Crystal  Symmetry  Theory  Mean atomic volume [Å^3/atom]
AgAu  #166  EAM (force field)  16.8